Formula & Method & Remark & Bond dissociation energy at 0 K [eV] \\
\hline
reaction B(OH)$_{3}$(g) → B(OH)$_{2}$(g) + OH(g) & PBE0-D3(BJ)//ωB97X-D3(BJ) & not checked against measurements & 6.11 \\